DFT results

a-HfO2 slab with 6.7 surface OH per nm², HfCl4 adsorbed on a full inhibitor layer of octylphosphonic acid (bound by OctPO3H2 + OH* → PC8H17O3* + H* + H2O; 5.0 per nm²), 1.19 nm² of surface per supercell by optB88-vdW//r²SCAN+rVV10 (remark: not checked against measurements; one patch of a glass that a learned potential made; the reference layer relaxed to a lower form) -> E_ads of the molecule (negative = bound) -0.49 eV
H/O/TiN(111) with a full O layer on the next-layer N sites and an H:O ratio of 1:3, H sitting on O, tricarbonyl(trimethylenemethane)ruthenium adsorbed on a full inhibitor layer of 3-hexyne (bound by hexyne + H* → C6H11*; 3.1 per nm²), 1.62 nm² of surface per supercell by rev-vdW-DF2//r²SCAN+rVV10 (remark: not checked against measurements) -> E_ads of the molecule (negative = bound) -0.34 eV